With PBEsol on HSE06 geometries, we obtain for a Hg_Sn center in cassiterite (SnO2) (q = -1, S = 1/2, ~C_2h) a net spin on all the Hg atoms of 0.26 electrons, a net spin on all the O atoms of 0.72 electrons and a net spin on all the Sn atoms of 0.02 electrons.